Computed values

rhombohedral ordered GeSe0.5Te0.5 (space group R-3m); PBE; volume 25 Å³ per atom